Calculated properties

formula, functional, remark, result
film of Ni5Ge3(100) on CsBr(110), r2SCAN+rVV10, this method failed a lab check: work of separation, work of separation 0.617 J/m²
film of HoAuSn(110) on trigonal SiO2(01-11), r2SCAN+rVV10, -, work of separation 1.80 J/m²; shortest distance across 2.11 Å; interface dipole -0.0520 eV